DFT results

Calculations on the tin zinc selenide SnZnSe2 [P3m1, trigonal] with PET-OMAD-S+D3(BJ) (machine-learned potential) (remark: without LO-TO splitting) yield a highest-frequency Γ mode without LO–TO splitting of 272 cm⁻¹.
With vdW-DF2, we obtain for AuInSe2 [R-3m] (remark: without LO-TO splitting) a highest-frequency Γ mode without LO–TO splitting of 210 cm⁻¹.
With PET-OMat-S (machine-learned potential), we obtain for Sr2IrCu [R3m] (remark: without LO-TO splitting) a highest-frequency Γ mode without LO–TO splitting of 218 cm⁻¹.
With MACE-MPA-0 (machine-learned potential), we obtain for PbGe8Si3 [P3m1, trigonal] (remark: without LO-TO splitting) a highest-frequency Γ mode without LO–TO splitting of 349 cm⁻¹.
With PBEsol, we obtain for CoPtNi2Si4 [I4mm] (remark: without LO-TO splitting) a highest-frequency Γ mode without LO–TO splitting of 445 cm⁻¹.
Calculations on the lanthanum ruthenium zinc carbide LaRu2Zn2C [P4/mmm, tetragonal] with PET-OMat-S (machine-learned potential) (remark: without LO-TO splitting) yield a highest-frequency Γ mode without LO–TO splitting of 427 cm⁻¹.
Calculations on the Co-Ru-Au compound CoRu2Au [P4/mmm, tetragonal] with PET-OMat-S (machine-learned potential) (remark: without LO-TO splitting) yield a highest-frequency Γ mode without LO–TO splitting of 213 cm⁻¹.
With SevenNet-0 (machine-learned potential), we obtain for the lead germanide PbGe11 [C222, orthorhombic] (remark: without LO-TO splitting) a highest-frequency Γ mode without LO–TO splitting of 203 cm⁻¹.
With PBEsol, we obtain for the Ca-Pd-Au-In compound Ca2PdAu3In2 [P3m1, trigonal] (remark: without LO-TO splitting) a highest-frequency Γ mode without LO–TO splitting of 207 cm⁻¹.
With rVV10, we obtain for C8H14O6Se2 [P-1, triclinic] (remark: without LO-TO splitting) a highest-frequency Γ mode without LO–TO splitting of 3058 cm⁻¹.
Calculations on the cesium technetium iodide CsTcI6 [R-3m, rhombohedral] with PET-MAD-S 1.6 (machine-learned potential) (remark: without LO-TO splitting) yield a highest-frequency Γ mode without LO–TO splitting of 165 cm⁻¹.
Calculations on LiMgCoPb [F-43m] with PBEsol (remark: without LO-TO splitting) yield a highest-frequency Γ mode without LO–TO splitting of 371 cm⁻¹.
With PBEsol, we obtain for the copper hafnium telluride Cu2HfTe3 [Imm2, orthorhombic] (remark: without LO-TO splitting) a highest-frequency Γ mode without LO–TO splitting of 194 cm⁻¹.
With MACE-MPA-0 (machine-learned potential), we obtain for the barium lithium selenide BaLi4Se3 [Cmcm, orthorhombic] (remark: without LO-TO splitting) a highest-frequency Γ mode without LO–TO splitting of 404 cm⁻¹.
Calculations on the cobalt nickel silicide CoNi5Si3 [I-4m2, tetragonal] with PET-OMat-S (machine-learned potential) (remark: without LO-TO splitting) yield a highest-frequency Γ mode without LO–TO splitting of 406 cm⁻¹.
Calculations on the Hf-Rh-Ga-Al compound Hf2Rh2GaAl [P-6m2, hexagonal] with PBEsol (remark: without LO-TO splitting) yield a highest-frequency Γ mode without LO–TO splitting of 335 cm⁻¹.
With AM05, we obtain for the cadmium mercury zinc sulfide CdHg2ZnS4 [P3m1, trigonal] (remark: without LO-TO splitting) a highest-frequency Γ mode without LO–TO splitting of 319 cm⁻¹.
Calculations on Ag3P [Pm-3m] with PBEsol (remark: without LO-TO splitting) yield a highest-frequency Γ mode without LO–TO splitting of 371 cm⁻¹.
Calculations on the Co-Pt-Ni compound Co3PtNi2 [I41/amd, tetragonal] with EAM (force field) (remark: without LO-TO splitting) yield a highest-frequency Γ mode without LO–TO splitting of 300 cm⁻¹.
Calculations on SbNi2GaO6 [R3, rhombohedral] with MACE-MPA-0 (machine-learned potential) (remark: without LO-TO splitting) yield a highest-frequency Γ mode without LO–TO splitting of 678 cm⁻¹.
Calculations on the calcium indium antimonide CaIn2Sb [P4/mmm, tetragonal] with PET-MAD-S 1.6 (machine-learned potential) (remark: without LO-TO splitting) yield a highest-frequency Γ mode without LO–TO splitting of 179 cm⁻¹.
Calculations on NbZr3Sb2As2 [P-6m2, hexagonal] with SevenNet-0 (machine-learned potential) (remark: without LO-TO splitting) yield a highest-frequency Γ mode without LO–TO splitting of 216 cm⁻¹.
Calculations on the iron bismuth oxide FeBiO4 [I41/a, tetragonal] with PBEsol (remark: without LO-TO splitting) yield a highest-frequency Γ mode without LO–TO splitting of 645 cm⁻¹.
With PET-MAD-S 1.6+D3(BJ) (machine-learned potential), we obtain for Ga2In4Te3Se3 [P3m1, trigonal] (remark: without LO-TO splitting) a highest-frequency Γ mode without LO–TO splitting of 256 cm⁻¹.
Calculations on the Nb-W-Mo compound NbW5Mo [Fmm2, orthorhombic] with PET-MAD-S 1.6 (machine-learned potential) (remark: without LO-TO splitting) yield a highest-frequency Γ mode without LO–TO splitting of 209 cm⁻¹.
With PET-OMat-S (machine-learned potential), we obtain for the Tl-Al compound Tl8Al [I4/mmm, tetragonal] (remark: without LO-TO splitting) a highest-frequency Γ mode without LO–TO splitting of 107 cm⁻¹.
With PBEsol, we obtain for the Ta-Cr compound Ta7Cr [I4/mmm, tetragonal] (remark: without LO-TO splitting) a highest-frequency Γ mode without LO–TO splitting of 207 cm⁻¹.
Calculations on C14H12N2S4 [P-1] with r2SCAN+D3(BJ) (remark: without LO-TO splitting) yield a highest-frequency Γ mode without LO–TO splitting of 3228 cm⁻¹.
Calculations on C2Cl4N3P [Cmcm, orthorhombic] (at 2 GPa) with HSE06+D3(BJ) (remark: without LO-TO splitting) yield a highest-frequency Γ mode without LO–TO splitting of 1601 cm⁻¹.
Calculations on YBaLiICl5 [P1, triclinic] with PET-OMat-S (machine-learned potential) (remark: without LO-TO splitting) yield a highest-frequency Γ mode without LO–TO splitting of 257 cm⁻¹.
Calculations on the scandium titanium phosphide ScTiP2 [R-3m, rhombohedral] with N12 (remark: without LO-TO splitting) yield a highest-frequency Γ mode without LO–TO splitting of 405 cm⁻¹.
Calculations on the zirconium niobium oxide ZrNb3O6 [R-3, rhombohedral] with MACE-MPA-0 (machine-learned potential) (remark: without LO-TO splitting) yield a highest-frequency Γ mode without LO–TO splitting of 671 cm⁻¹.